Compound	Case	Theory	Remark	Result
HI on Al-terminated θ-CuAl$_{2}$(001) with 19.2 preadsorbed H atoms per nm²	1.46 nm² cell	RPBE//rev-vdW-DF2	the same calculation in rev-vdW-DF2 missed its lab check on clean surfaces; the surface itself rearranges	adsorption energy (negative if bound) 0.10 eV
Pt(MeCp)Me3 adsorbed on amorphous HfO2 with 6.7 F per nm²	coverage 0.84 per nm², intact	ωB97M-V//r²SCAN+rVV10	not checked against measurements; one small patch, and a learned potential made the glass; the surface is metastable, as it has a lower form	adsorption energy (negative if bound) -1.25 eV
Ru(CH3)Cp(CO)2 adsorbed on Ru(0001) precovered with 10.1 O per nm²	1.59 nm² cell	rev-vdW-DF2	this method missed its lab check on clean surfaces	adsorption energy (negative if bound) -1.24 eV
Si2H6 adsorbed on Si-terminated tetragonal MoSi2(112) precovered with 1.8 C6H6 per nm²	1.65 nm² cell	r²SCAN+rVV10//rev-vdW-DF2	the same calculation in rev-vdW-DF2 missed its lab check on clean surfaces	adsorption energy (negative if bound) -0.49 eV
atomic Cl on Ni–Si-terminated NiSi(111) in the presence of 3.5 adsorbed N(CH$_{3}$)$_{2}$ per nm²	1.16 nm² cell	RPBE//rev-vdW-DF2	the same calculation in rev-vdW-DF2 missed its lab check on clean surfaces	adsorption energy (negative if bound) -2.82 eV; change in adsorption energy from the clean surface (positive if weaker) 0.63 eV
CH3 adsorbed on Si(111), with one H on each top Si atom	coverage 0.87 per nm², intact	rev-vdW-DF2//r²SCAN+rVV10	not checked against measurements; at best metastable, as a reacted form is lower in r2SCAN+rVV10; a bond of the surface opens	adsorption energy (negative if bound) -0.63 eV
CoCp(CO)2 adsorbed on fluorinated rutile SnO2(110), with 4.7 terminal F and 4.7 bridging F per nm²	coverage 0.78 per nm², intact	rev-vdW-DF2//r²SCAN+rVV10	not checked against measurements; the gap nearly closes, so it's sensitive to the cell and method; depends on the slab's thickness	adsorption energy (negative if bound) -1.55 eV
Ta(NtBu)(NEt2)3 adsorbed on bare GaN(10-10)	coverage 0.55 per nm², intact	ωB97M-V//r²SCAN+rVV10	not checked against measurements; partly dissociated, with a bond stretched by over 18%	adsorption energy (negative if bound) -4.06 eV
rhodium acetylacetonate Rh(acac)3 on rhodium (211) precovered with oxygen at 5.6 atoms/nm²	1.78 nm² cell, acac: acetylacetonate	RPBE//rev-vdW-DF2	the same calculation in rev-vdW-DF2 missed its lab check on clean surfaces	adsorption energy (negative if bound) 0.89 eV; change in adsorption energy from the clean surface (positive if weaker) 0.86 eV
CH4 adsorbed on bare amorphous Al2O3	coverage 0.90 per nm², intact	ωB97M-V//r²SCAN+rVV10	not checked against measurements; one small patch, and a learned potential made the glass	adsorption energy (negative if bound) -0.27 eV
MgCp2 adsorbed on bare monoclinic ZrO2(-111)	coverage 0.75 per nm², intact	HSE06-D3//r²SCAN+rVV10	not checked against measurements; partly dissociated, with a bond stretched by over 18%	adsorption energy (negative if bound) -2.79 eV
atomic I adsorbed on Si-terminated Mo3Si(110) precovered with 6.7 I per nm²	1.35 nm² cell	optB88-vdW//rev-vdW-DF2	the same calculation in rev-vdW-DF2 missed its lab check on clean surfaces	adsorption energy (negative if bound) -1.54 eV; change in adsorption energy from the clean surface (positive if weaker) 1.01 eV
OH on unpassivated TaC(100)	coverage 0.78 per nm², intact	vdW-DF2	the same calculation in r2SCAN+rVV10 missed its lab check	adsorption energy (negative if bound) -4.00 eV
N$_{2}$ on fluorinated bixbyite Y$_{2}$O$_{3}$(111) (3.1 bridging F/nm²)	coverage 0.52 per nm², intact	rev-vdW-DF2//r²SCAN+rVV10	not checked against measurements	adsorption energy (negative if bound) -0.27 eV
CH3CCH adsorbed on Al-terminated NiAl(100)	-	optB88-vdW//rev-vdW-DF2	the same calculation in rev-vdW-DF2 missed its lab check	adsorption energy (negative if bound) -2.94 eV; formation energy (against CH4(g) and H2(g)) 1.83 eV
Sc(N(CH3)2)3 adsorbed on Al/Sc-terminated Al3Sc(111) precovered with 10.3 H per nm²	2.03 nm² cell	rev-vdW-DF2	this method missed its lab check on clean surfaces; the surface itself rearranges	adsorption energy (negative if bound) -2.14 eV; change in adsorption energy from the clean surface (positive if weaker) 0.62 eV